Calculated properties

We ran HLE16 on ordered KSe₀.₇₅S₀.₂₅ (space group #156) and found that its average ε∞ is 2.749 and its direction-averaged n(0) is 1.658.
We ran r²SCAN on AgSr2LaSe4 (space group P2/m) and found that its average ε∞ is 5.902 and its direction-averaged n(0) is 2.429.
When CsRbK2O4 (space group C2) is calculated with GGA-PBEsol, the average ε∞ is 2.912 and the direction-averaged n(0) is 1.706.
We ran GGA-PBEsol on KRbAg₂O₄ (space group #38) (at p = 5 GPa) and found that its average ε∞ is 4.691 and its direction-averaged n(0) is 2.166.